Calculated properties

Calculations on an In atom (bonded to 5 O; 2.56 Å from the defect) at an O vacancy holding one H (charge -1; as H on metal; the missing O was bonded to 2 In and 1 Ga; nearest metals Ga at 2.1 Å, Ga at 2.3 Å, In at 2.6 Å, In at 2.8 Å and In at 3.5 Å) in amorphous InGaZnO4 with r²SCAN (remark: not checked against measurements; a learned potential made the glass; it may ionize in a larger cell; metals trap two of the electrons, and in HSE06 such forms are almost never as stable as charge +1; without the cell's charged background, about 0.2 eV higher per unit of positive charge; with the core hole its sign may differ) yield an initial-state In 1s core-level binding energy shift relative to the In average in the defect-free film of 0.14 eV and an initial-state contribution to the In 1s binding energy shift, referenced to the same atom with no defect present of 0.37 eV.